DFT results

With rVV10, we obtain for Sn3Zr2S7Se3 (Cm, monoclinic) a B0 of 34 GPa.